- α-arsenic telluride, lead replacing arsenic, Wyckoff position 4i, 3-fold coordinated by Te, average bond length 2.67 Å: HSE06 hybrid DFT nearest-neighbour Pb–Te distance, charge state +1 3.03 Å, off-centre displacement of the Pb atom at charge +1 0.82 Å, nearest-neighbour Pb–Te distance, charge state -1 2.99 Å, off-centre displacement of the Pb atom at charge -1 0.52 Å